First-principles data

We ran PET-OMAD-S (machine-learned potential) on orthorhombic NbTa<sub>3</sub>C<sub>3</sub>Si (space group No. 71) and found that its volume is 12 A^3/atom.

We ran PET-OMAD-S (machine-learned potential) on tetragonal Sn<sub>4</sub>PbSe<sub>5</sub> (space group No. 139) (-2.4% strain applied along the [100] axis) and found that its volume is 27 A^3/atom.

When CdZn5O6 (space group P3m1) (-1% biaxial strain in the (0001) plane) is calculated with PET-OMat-S (machine-learned potential), the volume is 13 A^3/atom.

When Pt2Cu (space group I4/mcm) is calculated with PET-OMat-S (machine-learned potential), the volume is 15 A^3/atom.

We ran DFT-PBE on monoclinic Ni<sub>2</sub>PdRuGe<sub>4</sub> (space group No. 6) and found that its volume is 15 A^3/atom.

We ran PBE+D3(BJ) on trigonal MoWSSe<sub>3</sub> (space group No. 156) and found that its volume is 19 A^3/atom.

When InAlSb2 (space group P-4m2) (at 8 GPa) is calculated with r2SCAN+D3(BJ), the volume is 28 A^3/atom.

When tetragonal V<sub>2</sub>Sc<sub>2</sub>GeSi (space group No. 99) is calculated with PET-OMat-S (machine-learned potential), the volume is 17 A^3/atom.

When tetragonal ordered TiGa<sub>0.5</sub>Al<sub>0.5</sub> (space group No. 123) (+1.5% isotropic strain within the (001) plane) is calculated with MACE-MPA-0 (machine-learned potential), the volume is 16 A^3/atom.

We ran SevenNet-0 (machine-learned potential) on cubic K2SnBr6 (space group Fm-3m) (+0.8% biaxial strain in the (001) plane) and found that its volume is 35 A^3/atom.

When B2 CoAl (space group Pm-3m) is calculated with DFT (r2SCAN), the volume is 11 A^3/atom.

We ran DFT (r2SCAN) on rhombohedral Al<sub>3</sub>YO<sub>6</sub> (space group No. 146) (+0.8% strain applied along the [0001] axis) and found that its volume is 10 A^3/atom.